Calculations on Li3BN2 [#12] with r2SCAN yield an ε∞ of 3.63.

With r2SCAN, we obtain for NaCaBi [#216] an ε∞ of 6.90.

Calculations on LiSc(CO3)2 [#148] with HSE06 yield an ε∞ of 2.88, a lowest optical phonon frequency at Γ of 161 cm^-1 and a highest Γ-point phonon frequency including LO–TO splitting of 1631 cm^-1.

With r2SCAN, we obtain for NaHP2O6 [#9] an ε∞ of 2.17, a lowest optical phonon frequency at Γ of -333 cm^-1 and a highest Γ-point phonon frequency including LO–TO splitting of 1672 cm^-1.